Calculated properties

BeScAlSe₄ (space group I4̄, #82) (on the lattice of BeGaAlSe4) was studied in HSE06 hybrid DFT, where its calculated band gap equals 3.11 eV.
Within DFT (PBEsol), GaSiO₃ (space group P3̄1m, #162) is found to have a mean electron mass of 0.39 m_e.
Within HSE06 hybrid DFT, MgIn₂SnAs₄ (space group I4̄2m, #121) is found to have a lattice constant a of 6.101 Å, a lattice constant c of 12.07 Å, a density of 4.971 g/cm³, a mean distance to the nearest neighbour of 2.625 Å, a shortest distance from Mg to its first shell of neighbours of 2.620 Å and a longest distance from Mg to its first shell of neighbours of 2.620 Å.
Within r2SCAN meta-GGA, Ca₃Mg₃In₂ (space group P6̄2m, #189) is found to have an energy of formation of -0.26 eV/atom.